DFT results

Ti₂Te₂S (space group R-3m) by r²SCAN+rVV10 => modulus of rigidity 25 GPa, tensile modulus 63 GPa
TiB₄ (space group Immm) by DFT-PBEsol => modulus of rigidity 197 GPa, tensile modulus 461 GPa
YSc₇O₄ (space group R3m) by DFT-PBEsol => modulus of rigidity 48 GPa, tensile modulus 126 GPa
Na₃MgP (space group P-3m1) by DFT-r2SCAN => modulus of rigidity 9 GPa, tensile modulus 21 GPa
Bi₃Os₂ReO₁₁ (space group Pnnn) by DFT-r2SCAN => modulus of rigidity 81 GPa, tensile modulus 211 GPa
Zn₄Be₃Si₃O₁₃ (space group P-43n) by DFT-r2SCAN => modulus of rigidity 63 GPa, tensile modulus 165 GPa
VOCl (vanadium(III) oxide chloride) (space group I4/m) by r²SCAN+U => modulus of rigidity 36 GPa, tensile modulus 91 GPa
SrMo₂O₇ (space group P2₁/c) by DFT-r2SCAN => modulus of rigidity 16 GPa
Tc₃O₈ (space group Cmmm) by DFT-r2SCAN => modulus of rigidity 98 GPa, tensile modulus 257 GPa
Sc2Mg12N3 (space group R-3m) by DFT-PBEsol => modulus of rigidity 33 GPa, tensile modulus 82 GPa
Sn₂SbSe (space group R-3m) by DFT-r2SCAN => modulus of rigidity 14 GPa, tensile modulus 38 GPa
SrZrTe₃ (space group Pnma) by r²SCAN+rVV10 => modulus of rigidity 21 GPa, tensile modulus 53 GPa